First-principles data

compound; symmetry; system; functional; mean electron mass [m_e]
Sc3InS6; R3; -; r²SCAN+rVV10, without spin-orbit coupling, over all directions; 0.89
Li4VO4F; P21; carriers: both; HSE06 with spin-orbit coupling where it matters, over all directions; 15.41